DFT results

Q: What does PBEsol give for GeSiO4 [P21]?
A: The mean electron effective mass is 0.57 m_e.